DFT-PBE gives the (0 0 1) γ-TiCu surface a work function of 4.45 eV.
DFT (r2SCAN) predicts that the (1 1 2) orthorhombic YbPtZn surface (space group Pnma) has a work function of 3.61 eV.
DFT-PBE gives the (1 0 0) tetragonal La<sub>2</sub>Ru surface (space group I4/mcm) a work function of 2.45 eV.
DFT-PBE gives the (0 0 1) tetragonal RbLu<sub>4</sub>In<sub>5</sub> surface (space group P4/mmm) a work function of 1.90 eV.